## CoNi₇Si₈ (P-1), (01-1) facet, terminated by Ni over Si, Ni, Si, Si and Ni
r2SCAN meta-GGA results
WF: 4.8 eV